Simulation summary

TaLaBa<sub>2</sub>O<sub>6</sub> (R-3), +4.5% biaxial strain in the (0001) plane, other dimensions held by DFT-PBE → mean distance to the nearest neighbour 2.266 Å, shortest distance from Ta to its first shell of neighbours 2.052 Å, longest distance from Ta to its first shell of neighbours 2.052 Å
Ni<sub>3</sub>Pt<sub>2</sub>Fe<sub>3</sub> (P4mm) by rSCAN → net moment 1.48 μB per atom